Calculated properties

Compound  Symmetry  Case  Method  Calculated band gap [eV]  expt.
AlLuLi₂O₄  #121  -  HSE06 hybrid DFT  6.5  -
VY₂SbO₈  #119  using the Y₂VAsO₈ cell parameters  HLE16  3.5  -
cubic SnCa₂  -  uniaxial strain ε = -2% along [001]  DD-RSH-CAM  0.9  unstrained SnCa2 (Pnma): band gap = 0.9 eV (298 K, from conductivity slope or optical absorption edge, not stated which)
Al₂NiAgTi₂  #187  -  HSE06 hybrid DFT  0.0  -